Simulation summary

r2SCAN+U, quasi-harmonic to first order run on rhombohedral Al8 Mn3 O18 [#148] finished: average linear thermal expansion coefficient at 300 K (r2SCAN+U) = 5.6 10⁻⁶/K, mean linear thermal expansion coefficient from 300 to 1000 K calculated with r2SCAN+U = 7.6 10⁻⁶/K, mean Grüneisen coefficient at 300 K using Hubbard-corrected r2SCAN = 1.30, (∂p/∂T)_V (300 K, r2SCAN+U) = 4.04 MPa/K